DFT results

crystal  space group  system  method  remark  result
Ga  Cmce  (001) plane strained biaxially by -1.2%  SevenNet-0 (machine-learned potential)  doubtful: it relaxed to a cell whose proportions differ from the given one's by over 8%  E$_{strain}$ 0.670 meV per atom; average in-plane stress (σ$_{xx}$ + σ$_{yy}$)/2 (tensile > 0) -0.459 GPa
Fe$_{2}$BiTiO$_{6}$  R3  (0001) biaxial strain, ε$_{∥}$ = +4.5%, ε$_{⊥}$ = 0  GGA-PBEsol  doubtful  E$_{strain}$ 49.80 meV per atom